* rhombohedral Ga2SnI6 (R3, no. 146), free-standing 2D crystal, 1 ML: HSE06+D3 (remark: doubtful) mean electron effective mass 0.69 m_e
* rhombohedral PbAt2 (R-3m, no. 166), free-standing 2D crystal, number of layers: 3: HISS+SOC electron affinity 4.47 eV
* Hf2InC (R3m), (11-20) surface, 9.8 Å film: DFT (r2SCAN) density of states within about 0.2 eV of the Fermi level 0.645 states/eV per atom
* tetragonal YPdAl5 (P4/mmm, no. 123), substitutional silver on the palladium site, on 1 of 4 sublattice sites: SG4 substitution energy 2.25 eV
* monoclinic AuCoS2(010) surface (P2/c, no. 13), slab thickness = 6.6 Å: DFT (LDA) (remark: doubtful: it includes the strain energy of another functional's geometry) surface energy 0.96 J/m2
* rhombohedral Y2Pt6P(0001) surface (R-3m, no. 166), slab thickness = 11.3 Å: DFT-PBEsol density of states within about 0.2 eV of the Fermi level 0.230 states/eV per atom
* CaRh2Ge2 (I4/mmm), (100) surface, 6.2 Å film: hybrid DFT (HSE06) density of states within about 0.2 eV of the Fermi level 0.468 states/eV per atom
* SrAg2SbAs (P4/nmm), (100) surface, 11.5 Å film: r2SCAN+SOC density of states within about 0.2 eV of the Fermi level 0.452 states/eV per atom
* trigonal NbSi2 (P3112, no. 151), neutral niobium vacancy defect, 27-atom host supercell, Si-rich regime: MACE-MPA-0 (machine-learned potential) formation energy 1.85 eV
* orthorhombic CsSrCO3F (Amm2, no. 38), substitutional lanthanum on the strontium site, on 1 of 4 sublattice sites: DFT-PBEsol (remark: doubtful: it relaxed to a cell whose proportions differ from the given one's by over 8%) net spin moment of the cell 0.097 μB, largest spin moment on one atom 0.093 μB
* AgSbS (Pnma), (100) surface, 6.2 Å film: DFT-PBEsol electron affinity 4.41 eV
* orthorhombic YWN3(100) surface (Ama2, no. 40), slab thickness = 5.6 Å: r2SCAN+SOC electron affinity 2.49 eV